{"compound": "Cu2IBr", "space_group": "P3m1", "method": "r2SCAN+D4", "magnetic moment per atom [Bohr magnetons per atom]": 0.00}